Calculated properties

crystal  symmetry  system  functional  remark  result
amorphous In-Ga-Zn oxide (In:Ga:Zn = 2:1:3)  -  Zn atom (bonded to 4 O; 3.10 Å from the defect) at an O vacancy holding one H (charge -1; as H on metal; the missing O was bonded to 3 In and 1 Zn; nearest metals In at 2.0 Å, Zn at 2.4 Å, In at 2.4 Å, In at 2.5 Å and Zn at 2.9 Å)  DFT-r2SCAN  such values missed their lab check; a learned potential made the glass; metals trap two of the electrons, and in HSE06 such forms are almost never as stable as charge +1; includes a lasting rearrangement of the glass  C_Q (e²qQ/h) of ⁶⁷Zn 30.8 MHz; EFG asymmetry parameter η 0.86
NH2/NH-terminated β-Si3N4(0001) (6.0 NH2 nm⁻², 6.0 NH nm⁻²)  -  band of the C-C stretch of CH3 bonded to C (mixed with the rock of CH3 bonded to C; the 2nd highest in wavenumber of 3 such; 2 modes per cell) at the reacting site after the step N-H* + Mo(NtBu)2(NMe2)2 → N-Mo(NtBu)2(NMe2)* + HNMe2, A_cell = 1.5 nm²  rev-vdW-DF2  such values missed their lab check in r2SCAN+rVV10; the product may have lower forms  intensity-weighted centroid of the harmonic frequencies 893 1/cm
gas-phase reaction MoH2Cp2 + Si(OCH3)(OSiH3)3 → MoH(CH3O)Cp2 + SiH(OSiH3)3  -  second reactant: a molecular model of a methoxy group; surface modeled: silica  transition-state theory with Eckart tunneling on ωB97M-V//ωB97X-D3(BJ)  not checked against measurements  base-10 logarithm of the high-pressure-limit probability of reaction per collision at 100 °C -33.5; base-10 logarithm of the high-pressure-limit probability of reaction per collision at 200 °C -28.1; base-10 logarithm of the high-pressure-limit probability of reaction per collision at 300 °C -24.6; base-10 logarithm of the high-pressure-limit probability of reaction per collision at 400 °C -22.1
indium zinc oxide (amorphous, 1 In per 3 Zn)  -  O atom (bonded to 4 Zn; 3.14 Å from the defect) at an O vacancy holding one H (charge -1; as H on metal; the missing O was bonded to 1 In and 3 Zn; nearest metals Zn at 1.9 Å, Zn at 2.0 Å, Zn at 2.1 Å, In at 2.2 Å and Zn at 3.1 Å)  HSE06 on r2SCAN geometries  such values missed their lab check; a learned potential made the glass; it may ionize in a larger cell; metals trap two of the electrons, and in HSE06 such forms are almost never as stable as charge +1  NQCC C_Q for ¹⁷O -2.56 MHz
adsorbate-free Ni(111) surface  -  ordered monolayer of the phosphonic acid C12H27O3P (R-PO(OH)2 → RPO3* + H2, R = dodecyl)  optB88-vdW on rev-vdW-DF2 geometries  this kind of calculation missed its lab check  surface coverage that minimizes the energy per molecule (out of 3.21, 3.85 and 4.81) 4.81 molecules/nm²
bare ruthenium (0001) substrate  -  band of the symmetric Co-C stretch of CH bonded to two C and Co (one mode per cell) at the reacting site after the step CoCp(CO)2 → Co(C5H5)(CO)* + CO*, A_cell = 1.0 nm²  DFT-PBEsol  such values missed their lab check in r2SCAN+rVV10; the product may have lower forms  harmonic frequency 403 1/cm
HfO2/Si(001)  -  Si atom (bonded to 1 Cl at 2.14 Å and 3 Si at 2.31 to 2.41 Å; bonded to the added Cl; 1.0 Å into the Si from the interface) at a Si dangling bond (backed by three Si) with added Cl (charge 0; at the interface) in a stack  r2SCAN ΔSCF on HSE06 geometries  atoms' shifts narrowly missed their lab check; one small model of the interface; the frozen core made Si's shifts 12% too large in test molecules  change in the same atom's Si 2p binding energy on introducing the defect 0.44 eV
Nb in place of one W atom 4.6 Å below the W(100) surface  -  -  rev-vdW-DF2  -  Nb height above the topmost atoms of the clean surface -4.64 Å; off-centre displacement of the niobium atom 0.01 Å; distance between Nb and the closest W atom 2.74 Å; partial charge on Nb from Bader analysis 0.69 e; largest atomic displacement in the host lattice 0.02 Å
Zn_Si near the a-SiO2/a-InGaZnO4 interface  -  0.5 Å into the amorphous SiO2 from interface 2, at a site bonded to 4 O, Fermi level at the VBM of amorphous InGaZnO4, against hcp Zn and Si  DFT-HSE06  one site in one model; includes a wider rearrangement of the stack; not converged with the cell's size; a hybrid's energy for a metal is a doubtful reference; not checked against measurements  ΔEf, charge state -1 8.65 eV; ΔEf, charge state -2 10.10 eV
indium gallium oxide (amorphous, 2 In per 1 Ga)  -  O atom (bonded to 1 In and 2 Ga; 3.09 Å from the defect) at an O vacancy (charge +2; the missing O was bonded to 1 In and 2 Ga; nearest metals Ga at 2.1 Å, In at 2.2 Å, Ga at 2.6 Å, Ga at 2.8 Å and In at 3.6 Å)  LAK on r2SCAN geometries  such values missed their lab check; a learned potential made the glass; includes a lasting rearrangement of the glass  NQCC C_Q for ¹⁷O 5.79 MHz
zincblende gallium monophosphide  -  (Zn_Ga–Cd_Ga) defect complex, lowest-energy configuration for each charge state  DD-r2SCAN  the pair may not be bound; not checked against measurements  ε(-1/-2) − Ev 0.56 eV; pressure coefficient of ε(-1/-2) − EV 4 meV/GPa; pressure coefficient of EC − ε(-1/-2) -22 meV/GPa
gaseous H2SO4  -  name: sulfuric acid  binary-encounter-Bethe (BEB) theory on G0W0 levels//ωB97X-D3(BJ)  not checked against measurements  total EI cross section (15 eV) 0.357 Å²; total EI cross section (20 eV) 1.83 Å²; total EI cross section (30 eV) 4.63 Å²; total EI cross section (50 eV) 7.60 Å²; total EI cross section (70 eV) 8.72 Å²; total EI cross section (100 eV) 9.07 Å²
wurtzite-structure GaN containing 12.5 at.% strontium and 12.5 at.% zirconium relative to total cations  -  zero pressure, single Ga36Sr6Zr6N48 SQS realization, uniform (no nucleation or domain walls) switching through the layered hexagonal structure  r2SCAN+rVV10  -  volume per cation at the transition state 25.05 Å³; c/a (TS) 1.375; calculated band gap Eg (at the transition state) 1.3 eV
Co(N,N'-dimethylacetamidinato)* → Co* + N,N'-dimethylacetamidinate* on the CoSi2 (110) surface with an Co/Si termination  -  Me-amd: N,N'-dimethylacetamidinate  rev-vdW-DF2  this method missed its lab check  forward barrier Ea,fwd, referenced to the adsorbed reactant 0.48 eV
La:Hf0.5Zr0.5O2 in the antipolar Pbca phase, 12.5 cation% La, with compensating V_O on 3.12% of O sites  -  in-plane lattice fixed to the polar phase's (001) plane at +2% biaxial strain, most stable orientation of this phase, one Hf14Zr14La4O62 special quasirandom structure  r2SCAN+rVV10  -  average Bader charge of La 2.16 e; average Bader charge of Hf 2.72 e; average Bader charge of Zr 2.67 e; average Bader charge of O -1.36 e
Al3Ru2  I4/mmm, No. 139  P_i center, p(PH3) = p(H2) = 1 bar, assuming no compound formation  r2SCAN+rVV10 on rescaled r2SCAN geometries  not checked against measurements  common logarithm of the equilibrium P-to-host atom ratio in solid solution at 100 °C -32.8; common logarithm of the equilibrium P-to-host atom ratio in solid solution at 400 °C -18.2; common logarithm of the equilibrium P-to-host atom ratio in solid solution at 800 °C -11.3
wurtzite GaN  P63mc  B on Ga's site next to Mg on Ga's site, charge 0, C1 symmetry, local vibrational mode: the 7th highest of 9, in a phonon gap  DFT-r2SCAN  -  fraction of the mode's kinetic energy on one N atom 1.53 Å from the defect B atom 0.24; fraction of the mode's kinetic energy localized on the defect's B atom 0.19; fraction of the mode's kinetic energy on one N atom 1.49 Å from the defect B atom 0.18; fraction of the mode's kinetic energy on one N atom 1.55 Å from the defect B atom 0.11; fraction of the mode's kinetic energy on a nearby Mg atom 0.10
amorphous SiO2 with a surface OH density of 4.1 nm⁻²  -  band of the O-C stretch of CH3 bonded to O (mixed with the Si-O stretch of O bonded to C and Si; the higher in wavenumber of 2 such; one mode per cell) at the reacting site after the step O-H* + SiPh(OMe)3 → O-SiPh(OMe)2* + MeOH, A_cell = 1.5 nm²  DFT-PBEsol  not checked against measurements; one small patch, and a learned potential made the glass; the product may have lower forms; rough, from few k-points  IR intensity per cell summed over both in-plane directions 180 km/mol
the aqueous cleavage of the Si-O bond of Si(OSiH3)2F-OSiH3 (a cluster model of SiO2) by HO2⁻ (keeping its O-O bond)  -  3 further explicit waters, etchant at 1 mol/L, associative path  ωB97M-V/SMD//B3LYP-D4  this method missed its lab check; another of the molecules may react from a side branch more easily  gas-phase electronic energy term in the Gibbs free energy barrier ΔG‡ at 25 °C 40.3 kJ/mol; implicit solvation term in ΔG‡ (25 °C) 27.6 kJ/mol; zero-point component ΔE_ZPE of the Gibbs activation energy at 25 °C -2.3 kJ/mol; thermal enthalpy term in the activation free energy at 25 °C -2.3 kJ/mol; entropy correction (-TΔS) to the Gibbs activation energy at 25 °C 4.3 kJ/mol
wurtzite-structure Zn0.67Mg0.33O with 4.17% of its cation sites occupied by Sr  -  fully relaxed Zn30Mg16Sr2O48 supercell, one special quasi-random structure  HSE06 on r2SCAN+rVV10 geometries  this method missed its lab check  calculated band gap Eg (counting any defect levels) 3.4 eV
MgO(111) fluorinated to 13.1 bridging F per nm², then loaded with 2.2 adsorbed HF per nm²  -  A = 0.92 nm² per surface cell  r2SCAN+rVV10  -  number of back bonds broken in the simulation cell 0
the reaction CO* → C* + O* on Co/Si-terminated CoSi(100) precovered with 3.4 CO per nm²  -  1.17 nm² cell  r2SCAN+rVV10//rev-vdW-DF2  not checked against measurements; the surface itself rearranges; the energy of spin polarization is rev-vdW-DF2's; the slab's lower magnetic state isn't used  surface reaction energy ΔE, each adsorbate in its own cell 1.45 eV
amorphous ZnSnO3  -  reaction Sn-O + H2 → Sn-H + H-O of one molecule with one Sn-O bond, at one 2.09 Å bond picked as typical, with the attacked Sn bonded to 6 O, and the leaving O to 2 Sn and 1 Zn at angles of 98° and 108° to the bond  PBE0-D3(BJ) on r2SCAN+rVV10 geometries  not checked against measurements; a learned potential made the glass; the search is unsure in glasses with a metal  ΔE(free molecule + empty glass → pre-reaction complex) 0.79 eV
Si4O5N2/Si(001)  -  Si atom (bonded to 1 F at 1.60 Å and 3 Si at 2.32 to 2.34 Å; bonded to the added F; 1.1 Å into the Si from the interface) at a Si dangling bond (backed by three Si, a model of the Pb1 centre) with added F (charge 0; 0.4 Å into the Si from the interface) in a stack  HSE06 ΔSCF  atoms' shifts narrowly missed their lab check; one small model of the interface; the frozen core made Si's shifts 12% too large in test molecules  change in the same atom's Si 2p binding energy on introducing the defect 1.06 eV